Crystal, Case, Theory, Remark, Total electron-impact ionization cross section at 8 eV [Å²], Total electron-impact ionization cross section at 10 eV [Å²], Total electron-impact ionization cross section at 12 eV [Å²], Total electron-impact ionization cross section at 15 eV [Å²], Total electron-impact ionization cross section at 20 eV [Å²], Total electron-impact ionization cross section at 30 eV [Å²]
gaseous GaMeEt, name: ethyl(methyl)gallium, binary-encounter-Bethe (BEB) theory on Hartree-Fock orbitals with an ωB97M-V threshold, not checked against measurements, 0.222, 0.636, 1.19, 2.26, 4.99, 8.66